First-principles data

1. Pb5CdS3Se3 in Pmm2, I substituting for S (site 1 of 3), 1 in 6: hybrid DFT (HSE06) calculated largest energy gap near the Fermi level 0.912 eV, calculated highest occupied to lowest unoccupied eigenvalue gap 0.000 eV
2. Ta2SnO6 in C2/c, Nb substituting for Ta, 1 in 8: RS-DDH calculated largest energy gap near the Fermi level 3.203 eV, calculated highest occupied to lowest unoccupied eigenvalue gap 3.203 eV